Simulation summary

At the DFT-HSE06 level, In on Si's site with added H near the interface of pseudomorphic Si0.75Ge0.25 on Si(001) (3.4 Å from interface 1 on the Si side) (remark: one site in one model; not checked against measurements) shows a binding energy (positive if bound) relative to a free H atom (charge 0 before and after) of 2.25 eV, a binding energy (positive if bound) relative to a free H atom (Fermi level at the VBM of Si0.75Ge0.25) of 2.12 eV, a binding energy (positive if bound) relative to a free H atom (Fermi level at mid-gap of Si0.75Ge0.25) of 1.67 eV and a binding energy (positive if bound) relative to a free H atom (Fermi level at the CBM of Si0.75Ge0.25) of 1.21 eV.
At the HISS level, an O-vacancy center plus extra H in the near-interface region of the Si4O5N2/Si(001) structure (0.6 Å from interface 2 on the Si side) (remark: one site in one model; a nearby site is lower; a lower state of another sort isn't counted; not checked against measurements) shows a binding energy (positive if bound) relative to a free H atom (charge 0 before and after) of 1.83 eV, a binding energy (positive if bound) relative to a free H atom (Fermi level at the VBM of Si) of 2.55 eV, a binding energy (positive if bound) relative to a free H atom (Fermi level at mid-gap of Si) of 1.85 eV and a binding energy (positive if bound) relative to a free H atom (Fermi level at the CBM of Si) of 1.88 eV.
At the DFT-HSE06 level, an O vacancy with added H near the interface of monoclinic HfO2(001) on amorphous SiO2 (0.2 Å into the monoclinic HfO2 from interface 1) (remark: one site in one model; not checked against measurements) shows a binding energy (positive if bound) relative to a free H atom (charge -1 before and after) of 3.32 eV and a binding energy (positive if bound) relative to a free H atom (Fermi level at the CBM of monoclinic HfO2) of 3.21 eV.
According to HISS, N on O's site with added H near the interface of amorphous HfO2 on amorphous InGa3Zn2O8 (0.6 Å into the amorphous InGa3Zn2O8 from interface 1) (remark: one site in one model; not checked against measurements) has a binding energy (positive if bound) relative to a free H atom (charge 0 before and after) of 4.55 eV and a binding energy (positive if bound) relative to a free H atom (Fermi level at the CBM of amorphous InGa3Zn2O8) of 3.84 eV.
At the HISS level, W_Ga-H complex near the a-Al2O3/a-InGa3Zn2O8 interface (0.6 Å from interface 1 on the amorphous InGa3Zn2O8 side) (remark: one site in one model; includes a wider rearrangement of the stack; an unsure charge correction; the passivant doesn't stay bonded at the defect; its depth differs with its charge; not checked against measurements) shows a binding energy (positive if bound) relative to a free H atom (charge +3 before and after) of 0.17 eV, a binding energy (positive if bound) relative to a free H atom (Fermi level at the VBM of amorphous InGa3Zn2O8) of 6.18 eV, a binding energy (positive if bound) relative to a free H atom (Fermi level at mid-gap of amorphous InGa3Zn2O8) of 4.27 eV and a binding energy (positive if bound) relative to a free H atom (Fermi level at the CBM of amorphous InGa3Zn2O8) of 2.36 eV.
At the HISS level, V_O–H complex near the a-SiO2/a-InGaZnO4 interface, model 2 (1.7 Å from interface 1 on the amorphous SiO2 side) (remark: one site in one model; includes a wider rearrangement of the stack; not checked against measurements) shows a binding energy (positive if bound) relative to a free H atom (charge -1 before and after) of 4.36 eV.
According to DFT-HSE06, C on Si's site with added H near the interface of nitrided SiO2 on the polar faces of 4H-SiC (interface 1, nitrided SiO2 against the Si face ((0001)) of 4H-SiC, 0.7 Å into the 4H-SiC) (remark: one site in one model; not checked against measurements) has a binding energy (positive if bound) relative to a free H atom (charge -1 before and after) of 3.54 eV and a binding energy (positive if bound) relative to a free H atom (Fermi level at the CBM of 4H-SiC) of 3.52 eV.
According to DFT-HSE06, an O-vacancy center plus extra H in the near-interface region of the HfO2/Si(001) structure (1.1 Å deep in a-HfO2 from interface 1 (top (001) surface of Si)) (remark: one site in one model; not checked against measurements) has a binding energy (positive if bound) relative to a free H atom (charge 0 before and after) of 1.54 eV, a binding energy (positive if bound) relative to a free H atom (Fermi level at the VBM of Si) of 3.07 eV and a binding energy (positive if bound) relative to a free H atom (Fermi level at mid-gap of Si) of 2.51 eV.
According to HISS, an N-vacancy center plus extra H in the near-interface region of the Si3N4/Si(001) structure (2.1 Å from interface 1 on the amorphous Si3N4 side) (remark: one site in one model; includes a wider rearrangement of the stack; the defect moves or rebonds away from this site; not checked against measurements) has a binding energy (positive if bound) relative to a free H atom (charge 0 before and after) of 5.39 eV, a binding energy (positive if bound) relative to a free H atom (charge -1 before and after) of 4.36 eV and a binding energy (positive if bound) relative to a free H atom (Fermi level at the CBM of Si) of 5.39 eV.
According to HISS, V_O + H near the interface of a-HfO2 on a-Al2O3 (1.9 Å from interface 1 on the amorphous HfO2 side) (remark: one site in one model; the defect moves or rebonds away from this site; a lower structure may be missing; the passivant doesn't stay bonded at the defect; a nearby site is lower; a lower state of another sort isn't counted; includes a wider rearrangement of the stack; its depth differs with its charge; not checked against measurements) has a binding energy (positive if bound) relative to a free H atom (charge +2 before and after) of -1.07 eV.
At the HISS level, an O vacancy with added H near the interface of amorphous La2O3 on amorphous HfO2 (0.5 Å into the amorphous HfO2 from interface 1) (remark: one site in one model; not checked against measurements) shows a binding energy (positive if bound) relative to a free H atom (charge +1 before and after) of 3.70 eV, a binding energy (positive if bound) relative to a free H atom (charge 0 before and after) of 2.95 eV, a binding energy (positive if bound) relative to a free H atom (charge -1 before and after) of 3.08 eV and a binding energy (positive if bound) relative to a free H atom (Fermi level at the CBM of amorphous La2O3) of 2.74 eV.
At the HSE06+D3(BJ) level, an O dangling bond (backed by three Hf) with added H near the interface of amorphous HfO2 on monolayer WS2 (1.5 Å from interface 2 on the amorphous HfO2 side) (remark: one site in one model; a lower structure may be missing; not checked against measurements) shows a binding energy (positive if bound) relative to a free H atom (charge 0 before and after) of 5.00 eV, a binding energy (positive if bound) relative to a free H atom (Fermi level at mid-gap of monolayer WS2) of 3.90 eV and a binding energy (positive if bound) relative to a free H atom (Fermi level at the CBM of monolayer WS2) of 2.86 eV.
According to HISS, V_O + H near the HfO2/GaN(0001) interface (Ga-face (0001) GaN/a-HfO2 interface 1, 0.8 Å into the HfO2) (remark: one site in one model; includes a wider rearrangement of the stack; a lower structure may be missing; not checked against measurements) has a binding energy (positive if bound) relative to a free H atom (Fermi level at mid-gap of GaN) of 3.28 eV.
At the HISS level, N_O-H complex near the a-HfO2/a-In2O3 interface (0.6 Å from interface 1 on the amorphous In2O3 side) (remark: one site in one model; not checked against measurements) shows a binding energy (positive if bound) relative to a free H atom (charge 0 before and after) of 4.62 eV and a binding energy (positive if bound) relative to a free H atom (Fermi level at the CBM of amorphous In2O3) of 4.44 eV.
According to DFT-r2SCAN, a Ga dangling bond with three N back-bonds plus an added H atom near the interface between SiO2 and GaN(1-100) (depth in GaN = 0.7 Å, relative to interface 2) (remark: one site in one model; a lower structure may be missing; a form with H as a separate proton is probably lower; not checked against measurements) has a binding energy (positive if bound) relative to a free H atom (charge 0 before and after) of 3.32 eV and a binding energy (positive if bound) relative to a free H atom (Fermi level at the VBM of GaN) of 1.08 eV.
According to HISS, V_Al + H near the interface of a-Al2O3 on a-InGaZnO4 (1.8 Å from interface 1 on the amorphous Al2O3 side) (remark: one site in one model; the passivant doesn't stay bonded at the defect; its depth differs with its charge; not checked against measurements) has a binding energy (positive if bound) relative to a free H atom (charge 0 before and after) of 5.82 eV, a binding energy (positive if bound) relative to a free H atom (Fermi level at the VBM of amorphous InGaZnO4) of 5.82 eV and a binding energy (positive if bound) relative to a free H atom (Fermi level at mid-gap of amorphous InGaZnO4) of 5.30 eV.
According to DFT-HSE06, V_N + H near the Al2O3/GaN(0001) interface (depth 6.2 Å in the GaN, N-polar (000-1) face against Al2O3, interface 2) (remark: one site in one model; not checked against measurements) has a binding energy (positive if bound) relative to a free H atom (charge +1 before and after) of 1.22 eV, a binding energy (positive if bound) relative to a free H atom (charge 0 before and after) of 2.27 eV and a binding energy (positive if bound) relative to a free H atom (Fermi level at the CBM of GaN) of 2.16 eV.
At the HISS level, an O vacancy with added H near the interface of amorphous SiO2 on monolayer MoS2 (1.8 Å from interface 1 on the amorphous SiO2 side) (remark: one site in one model; not checked against measurements) shows a binding energy (positive if bound) relative to a free H atom (Fermi level at mid-gap of monolayer MoS2) of 2.75 eV.
According to DFT-r2SCAN, O on N's site with added H near the interface of Si3N4 on the polar faces of GaN (depth 1.4 Å in the GaN, Ga-polar (0001) face against Si3N4, interface 1) (remark: one site in one model; its depth differs with its charge; not checked against measurements) has a binding energy (positive if bound) relative to a free H atom (Fermi level at the VBM of GaN) of 3.90 eV and a binding energy (positive if bound) relative to a free H atom (Fermi level at mid-gap of GaN) of 2.72 eV.
At the DFT-HSE06 level, V_O + H near the interface of a-HfO2 on a-In3GaZn2O8 (0.1 Å from interface 1 on the amorphous HfO2 side) (remark: one site in one model; the defect moves or rebonds away from this site; a lower structure may be missing; the passivant doesn't stay bonded at the defect; includes a wider rearrangement of the stack; not checked against measurements) shows a binding energy (positive if bound) relative to a free H atom (charge +2 before and after) of 1.80 eV and a binding energy (positive if bound) relative to a free H atom (Fermi level at the CBM of amorphous In3GaZn2O8) of 2.92 eV.
At the HISS level, P on Si's site with added H near the interface of pseudomorphic Si0.5Ge0.5 on Si(001) (3.4 Å from interface 1 on the Si side) (remark: one site in one model; the passivant doesn't stay bonded at the defect; not checked against measurements) shows a binding energy (positive if bound) relative to a free H atom (Fermi level at the VBM of Si0.5Ge0.5) of 0.69 eV.
At the DFT-HSE06 level, a V_O–H pair near the orthorhombic Hf0.5Zr0.5O2(100)/amorphous SiO2 heterointerface (3.0 Å from interface 1, on the orthorhombic Hf0.5Zr0.5O2 side) (remark: one site in one model; a nearby site is lower; a lower state of another sort isn't counted; the passivant doesn't stay bonded at the defect; not checked against measurements) shows a binding energy (positive if bound) relative to a free H atom (charge +2 before and after) of 0.92 eV.
According to DFT-HSE06, a near-interface V_Ga-H defect at Si3N4 on the polar faces of Al0.25Ga0.75N (3.2 Å deep in Al0.25Ga0.75N, measured from interface 1, its cation face (0001) adjoining Si3N4) (remark: one site in one model; not checked against measurements) has a binding energy (positive if bound) relative to a free H atom (charge 0 before and after) of 4.89 eV, a binding energy (positive if bound) relative to a free H atom (charge -1 before and after) of 5.03 eV, a binding energy (positive if bound) relative to a free H atom (charge -2 before and after) of 5.03 eV, a binding energy (positive if bound) relative to a free H atom (Fermi level at mid-gap of Al0.25Ga0.75N) of 5.03 eV and a binding energy (positive if bound) relative to a free H atom (Fermi level at the CBM of Al0.25Ga0.75N) of 3.68 eV.
At the DFT-HSE06 level, V_N + H near the Al2SiO5/GaN(0001) interface (depth 0.8 Å in the GaN, N-polar (000-1) face against Al2SiO5, interface 2) (remark: one site in one model; includes a wider rearrangement of the stack; not checked against measurements) shows a binding energy (positive if bound) relative to a free H atom (charge +1 before and after) of 1.30 eV.